formula & symmetry & system & theory & remark & result \\
\hline
ruthenium (Ru) & P6_3/mmc & point defect N_i, energetically preferred site, N with 6 neighboring Ru & r2SCAN & - & net Bader charge of nitrogen -1.09 e; QTAIM atomic basin volume of N 6.9 Å³ \\
hydroxylated α-cristobalite SiO2(101) (single silanols, 4.9 OH/nm²) & - & N atom (in C6H20HfN3O3Sn; bonded to 2 C and Sn; one of 2 alike) of the adsorbed product of the step Hf-O-H* + Sn(NMe2)4 → Hf-O-Sn(NMe2)3* + HNMe2 (earlier: HfCl4 binds at O-H and loses Cl as HCl, then H2O replaces the grafted group's Cl with OH, releasing HCl (three times)), adsorption density 0.61 nm⁻² & r2SCAN on r2SCAN+rVV10 geometries & the product may have lower forms & Bader charge on N in the ground state -1.30 e; Bader charge of N with the core hole (hole charge included) -1.18 e; Bader electrons gained by the adsorbate upon core-hole creation (overestimates the charge transfer) 0.08; range of initial-state N 1s core-level shifts among like atoms (max − min) 0.15 eV \\
beta-silicon nitride & - & point defect N_Si, q = +1 & r2SCAN & - & Bader charge on a single N atom at 3.4 Å from the defect centre -2.31 e \\
AlN(0001), with NH2 on three in four of the top Al atoms and NH3 on the rest & - & surface N atom (bonded to 2 H and Al; accepting 3 H bonds from N, donating 2 H bonds to N; level with the surface's top heavy atom; one of 9 alike) & r2SCAN on r2SCAN+rVV10 geometries & the slab has an unscreened polarization field & Bader charge on N in the ground state -1.57 e; Bader charge of N with the core hole (hole charge included) -1.40 e; range of initial-state N 1s core-level shifts among like atoms (max − min) 0.24 eV \\
wurtzite GaN & P63mc & Ge on Ga's site next to interstitial F, charge 0, atom: N with 1 Ge at 1.92 Å and 3 Ga at 1.98 Å, 1.9 Å from the defect & r2SCAN & - & ground-state Bader charge of N -1.60 e; shift in the QTAIM atomic charge of N from its value in the defect-free crystal 0.01 e \\
amorphous HfO2 with 6.7 OH per nm² & - & N atom (bonded to 2 C and Si, and to Hf of the surface) of intact adsorbed SiMe2(NMe2)2, coverage 0.84 per nm² & r2SCAN on r2SCAN+rVV10 geometries & one small patch, and a learned potential made the glass & Bader charge on N in the ground state -1.47 e; Bader charge of N with the core hole (hole charge included) -1.31 e; Bader electrons gained by the adsorbate upon core-hole creation (overestimates the charge transfer) 0.14 \\
Si2N2O & Cmc21 & O on N's site next to a vacancy of Si, charge -3 & r2SCAN & - & Bader charge on a single N atom at 2.7 Å from the defect centre -2.22 e; Bader charge on a single Si atom at 2.9 Å from the defect centre 3.10 e; Bader charge on a single N atom at 3.0 Å from the defect centre -2.23 e; Bader charge on a single N atom at 3.2 Å from the defect centre -2.22 e; Bader charge on a single O atom at 3.4 Å from the defect centre -1.64 e; Bader charge on a single Si atom at 3.4 Å from the defect centre 3.12 e \\
TiN(111)/amorphous HfO2/TiN(111) with an excess of 5.2 O atoms nm⁻² & - & N atom (bonded to 6 Ti at 2.12 to 2.16 Å; 3.6 Å into the electrode from the electrode's outer plane) in a stack & r2SCAN & one small model of the interface; the stack has a lower, rebuilt form & Bader charge on N in the ground state -1.81 e \\